Calculated properties

With HSE06, we obtain for Ga2RuSc3Zn3 (P-62m) a mean density of states in a window of roughly ±0.4 eV centred on EF of 0.619 states/eV per atom and a maximum zone-centre vibrational frequency of the computational cell of 227.7 1/cm.
Calculations on Ni4Pd4Pt (I4/mmm) with HISS yield a mean density of states in a window of roughly ±0.4 eV centred on EF of 0.397 states/eV per atom, a spin polarization near the Fermi level of -43.12 %, a maximum local spin moment of 1.022 Bohr magnetons and an energy of mixing ΔE_mix (reference states: Pd4Ni5 and Pd4Pt5, both in space group I4/mmm) of -27.29 meV/atom.
Calculations on a Ga dopant on a Ge site in Ge2N4Si (I41/amd) (sublattice concentration 1/8) with LDA (remark: doubtful) yield a net magnetic moment of the simulation cell (spin only) of 0.000 Bohr magnetons and a maximum local spin moment of 0.000 Bohr magnetons.
With HSE06, we obtain for a (100) slab of Ge4MnSe5 (approximately 9 Å thick, with Sn on the outermost Ge sites) an ionization potential (IP) of 4.1 eV.
Calculations on a (001)-oriented surface of YbBr2 (ytterbium(II) bromide) (Pnnm) (slab thickness = 10.6 Å) with r²SCAN (remark: 4f levels left out) yield an EA of 1.9 eV.
Calculations on a (010)-oriented surface of Ni2Si2TaTi (Amm2) (slab thickness = 7.9 Å) with r²SCAN yield an electron work function of 4.5 eV.
With rVV10, we obtain for an isolated sheet of Ag2Cl6Hf (P-31m) (2-layer) an ionization potential (IP) of 7.0 eV.
Calculations on Ti4Zr (I4/m) with MS-B86bl (remark: doubtful: it includes the strain energy of another functional's geometry) yield a formation enthalpy of 0.1 eV/atom.
Calculations on Lu4Na4S3Se5 (Cm) with PBEsol yield a formation enthalpy of -1.7 eV/atom.
Calculations on a (010)-oriented surface of Al3As4In2P (Cm) (slab thickness = 6.1 Å) with r²SCAN yield an ionization potential (IP) of 5.5 eV.
With EV93, we obtain for an isolated sheet of MnBr2 (manganese(II) bromide) (P63mc) (2-layer) a maximum local spin moment of 4.466 Bohr magnetons.
Calculations on a (311)-oriented surface of γ′-AlPt3 (slab thickness = 3.5 Å) with HISS (remark: doubtful) yield a mean density of states in a window of roughly ±0.2 eV centred on EF of 0.618 states/eV per atom.
With PBEsol, we obtain for a neutral Ru antisite on the Rh site in Rh4Ru (C2/m) (30-site supercell, μ_Rh at the Rh-rich limit) an energy of formation of 0.0 eV.
Calculations on a (110)-oriented surface of In4ScY3 (P4/mmm) (slab thickness = 5.1 Å) with HSE06 yield a calculated VBM–CBM gap of 0.0 eV.
Calculations on neutral O in an interstitial position in BaGa (R-3m) (calculated in a cell of 28 atoms) with HISS (remark: doubtful: a hybrid seldom loses a moment, so this one has probably kept a false state from its start) yield a net magnetic moment of the simulation cell (spin only) of 0.000 Bohr magnetons and a maximum local spin moment of 0.031 Bohr magnetons.
With PBEsol, we obtain for the (110) surface of Pb2CdSeTe2 (C2/m) (4.2 Å film) a surface energy per unit area of 0.3 J m-2.
Calculations on a (110) film of TiTe4 (about 14 Å thick) with PBEsol yield a mean density of states in a window of roughly ±0.2 eV centred on EF of 0.288 states/eV per atom.
With PET-MAD-S 1.6 (machine-learned potential), we obtain for neutral interstitial Ge in GeSeSnTe (P3m1) (48-atom supercell, elemental reference states) (remark: doubtful: the cells may differ in a second way, such as a distortion that only some of them made, so their differences needn't come from the stated change) an energy of formation of 1.9 eV.
Calculations on a neutral O vacancy in OSc3 (P63/mcm) (24-site supercell, μ_O at the O-rich limit) with PBEsol yield an energy of formation of 6.2 eV.
With DD-r²SCANH, we obtain for GeRb2Se4Zn (I-42m) a calculated maximum bandgap in the neighbourhood of the Fermi energy of 3.450 eV and a calculated gap between the highest occupied and lowest unoccupied levels of 3.450 eV.
Calculations on a neutral Ga vacancy (site 3 of 4) in AgGa10La2 (C2/m) (calculated in a cell of 26 atoms) with HSE06 yield a mean density of states in a window of roughly ±0.4 eV centred on EF of 0.278 states/eV per atom.
Calculations on a Fe dopant on a Cu site in Cu4Si4YZr (P4/mmm) (6.25% Fe substitution) with r²SCAN yield a mean density of states in a window of roughly ±0.4 eV centred on EF of 0.227 states/eV per atom, a spin polarization near the Fermi level of -4.83 %, a net magnetic moment of the simulation cell (spin only) of 1.649 Bohr magnetons and a maximum local spin moment of 1.808 Bohr magnetons.
With PBEsol, we obtain for a Fe dopant on a Mn site in Mn2AlB2 (manganese aluminum boride) (P4/mbm) (sublattice concentration 1/12) a lattice parameter along the a axis of 5.551 angstrom, a c of 2.802 angstrom, an avg. dopant–NN distance (6 neighbors) of 2.153 angstrom and a lattice volume change on a per-atom basis of 0.074 %.
Calculations on a Cr dopant on a Ti site in rutile titanium dioxide (sublattice concentration 1/8) with optB86b-vdW yield a net magnetic moment of the simulation cell (spin only) of 2 Bohr magnetons and a maximum local spin moment of 1.900 Bohr magnetons.